With r2SCAN, we obtain for GaB3As3P [P3m1, trigonal] a lowest zone-centre optic mode frequency (negative when imaginary) of 72.57 cm-1.

With PBEsol, we obtain for Mg2HfZrPt4 [P4/mmm, tetragonal] a lowest zone-centre optic mode frequency (negative when imaginary) of 47.49 cm-1.

Calculations on Fr2MgH4 [I4/mmm, tetragonal] with r2SCAN yield a lowest zone-centre optic mode frequency (negative when imaginary) of 47.41 cm-1, an average ε∞ of 3.628, a directionally averaged long-wavelength refractive index of 1.905 and an extraordinary minus ordinary refractive index of -0.061.

Calculations on CaMoN2 [P6_3/mmc, hexagonal] with PET-MAD-S 1.6 (machine-learned potential) yield a lowest zone-centre optic mode frequency (negative when imaginary) of 115.4 cm-1, an average κL at 300 K of 36.15 W m-1 K-1, a lattice thermal conductivity perpendicular to the c axis at 300 K of 44.73 W m-1 K-1, a κph ∥ c at 300 K of 18.98 W m-1 K-1 and an isotropic average of the lattice thermal conductivity tensor at 300 K in the absence of isotopic disorder of 43.55 W m-1 K-1.

Calculations on CuCdAlTe3 [Cm, monoclinic] with PBEsol yield a lowest zone-centre optic mode frequency (negative when imaginary) of 39.90 cm-1, an average κL at 300 K of 6.132 W m-1 K-1 and an isotropic average of the lattice thermal conductivity tensor at 300 K in the absence of isotopic disorder of 6.232 W m-1 K-1.

With LDA, we obtain for La4O [Pm-3m, cubic] a lowest zone-centre optic mode frequency (negative when imaginary) of 81.14 cm-1.

Calculations on TaNb2N3 [Imm2] with PBEsol yield a lowest zone-centre optic mode frequency (negative when imaginary) of 94.25 cm-1.

With r2SCAN, we obtain for Hf2TaC3 [P-3m1, trigonal] a lowest zone-centre optic mode frequency (negative when imaginary) of 99.57 cm-1.

With HSE06, we obtain for Y2Ni2Te [P-6m2, hexagonal] (-1% biaxial strain in the (0001) plane) a lowest zone-centre optic mode frequency (negative when imaginary) of -48.34 cm-1.

Calculations on BaCaZn2In2 [P-3m1] with PET-OMat-S (machine-learned potential) yield a lowest zone-centre optic mode frequency (negative when imaginary) of 55.93 cm-1.

Calculations on Hf2PtSe6 [P-3m1, trigonal] (on the lattice of Hf2PtS6) with optB88-vdW yield a lowest zone-centre optic mode frequency (negative when imaginary) of 28.01 cm-1.

With r2SCAN, we obtain for alpha-GeTe [R3m, rhombohedral] (+2% uniaxial strain along [11-20]) a lowest zone-centre optic mode frequency (negative when imaginary) of 91.59 cm-1, an average κL at 300 K of 3.032 W m-1 K-1, a lattice thermal conductivity perpendicular to the c axis at 300 K of 3.697 W m-1 K-1, a κph ∥ c at 300 K of 1.702 W m-1 K-1 and an isotropic average of the lattice thermal conductivity tensor at 300 K in the absence of isotopic disorder of 3.106 W m-1 K-1. Measurements on GeTe (rhombohedral, R3m) find a thermal conductivity of 8 W/(m K) (300 K, total, p-type with high carrier concentration). Measurements on unstrained GeTe (R3m) find a thermal conductivity of 7 W/(m K) (300 K) and a thermal conductivity of 3 W/(m K) (300 K, lattice part).

Calculations on WAs2 [C2/m, monoclinic] (+3% uniaxial strain along [010]) with PBEsol yield a lowest zone-centre optic mode frequency (negative when imaginary) of 119.6 cm-1.

Calculations on ScPtLi2 [P4/mmm, tetragonal] (at 10 GPa) with HSE06 yield a lowest zone-centre optic mode frequency (negative when imaginary) of 103.0 cm-1.

With r2SCAN, we obtain for ZrPt5 [Cmmm, orthorhombic] a lowest zone-centre optic mode frequency (negative when imaginary) of 89.73 cm-1.

Calculations on TiAu4 [I4/m, tetragonal] (+1.5% uniaxial strain along [100]) with EAM (force field) yield a lowest zone-centre optic mode frequency (negative when imaginary) of 70.40 cm-1.

With BLYP, we obtain for IrGe [P4/nmm, tetragonal] a lowest zone-centre optic mode frequency (negative when imaginary) of 47.41 cm-1.

Calculations on Ti3Co2In3 [P-62m, hexagonal] with PBEsol yield a lowest zone-centre optic mode frequency (negative when imaginary) of 89.07 cm-1.

Calculations on MgCu2GeSe4 [I-42m, tetragonal] with PET-OMat-S (machine-learned potential) yield a lowest zone-centre optic mode frequency (negative when imaginary) of 58.06 cm-1.

With r2SCAN, we obtain for MgCd2BeSSe3 [Pm] a lowest zone-centre optic mode frequency (negative when imaginary) of 25.99 cm-1.

With vdW-DF, we obtain for HfMo2O8 [P-3m1] (remark: doubtful: it relaxed to a cell whose proportions differ from the given one's by over 8%) a lowest zone-centre optic mode frequency (negative when imaginary) of -29.25 cm-1.

With r2SCAN, we obtain for SrCaRh4Sn4 [Cmmm] (-1.5% uniaxial strain along [001]) a lowest zone-centre optic mode frequency (negative when imaginary) of 52.70 cm-1.

Calculations on ZrMoV4 [F-43m, cubic] with PET-OMat-S (machine-learned potential) yield a lowest zone-centre optic mode frequency (negative when imaginary) of 169.1 cm-1.

Calculations on 4H-SiC [P63mc] (+4.5% shear strain between [0001] and [1-100]) with non-SCC DFTB (tight binding) yield a lowest zone-centre optic mode frequency (negative when imaginary) of 200.4 cm-1.